Simulation summary

F at the Σ9 (114)[1-10] symmetric tilt grain boundary in fcc Cu, substituting for Cu 1.3 Å from the boundary plane, one solute atom per 1.08 nm² / r2SCAN (remark: this method missed its lab check) / energy of the segregated solute minus that of the solute on a substitutional site in bulk Cu: -0.37 eV
interfacial Zr at coincident Cu(001)/TiN(001), solute replacing the most compressed Cu atom, one per 0.83 nm², 13:9 surface-cell coincidence, 33.7° rotation, strain on TiN 1.5% and 1.5% / r2SCAN (remark: not checked against measurements; an idealized interface, with no sites tried inside the TiN) / energy of the segregated solute minus that of the solute on a substitutional site in bulk Cu: -0.71 eV
Pt at the Cu/TaN coincidence phase boundary, (111) plane of Cu against the Ta-terminated (0001) plane of WC-type TaN, substituting at the most open Cu lattice site, areal density one solute per 0.66 nm², 4:3 cell matching, rotation angle 30°, TaN in-plane strains of -0.6% and -0.6% / r2SCAN (remark: not checked against measurements; an idealized interface, with no sites tried inside the TaN) / energy of the segregated solute minus that of the solute on a substitutional site in bulk Cu: -0.39 eV